We ran HISS on ScSbSe in I4/mmm and found that its lowest optical phonon at the zone centre (negative if imaginary) is -166.0 cm⁻¹.
When NaSr2LaSe4 in P2/m (-1.5% biaxial (001) strain at constant perpendicular cell length) is calculated with DFT (PBEsol), the lowest optical phonon at the zone centre (negative if imaginary) is 61.03 cm⁻¹, the mean electronic relative permittivity is 5.982 and the long-wavelength refractive index (mean over directions) is 2.446.
When Rb2Na2ThO4 in C2/m is calculated with DFT (PBEsol), the lowest optical phonon at the zone centre (negative if imaginary) is 65.41 cm⁻¹, the mean electronic relative permittivity is 3.269 and the long-wavelength refractive index (mean over directions) is 1.808.
We ran HSE06 hybrid DFT on PbSiP2 in I-42d and found that its lowest optical phonon at the zone centre (negative if imaginary) is 46.86 cm⁻¹.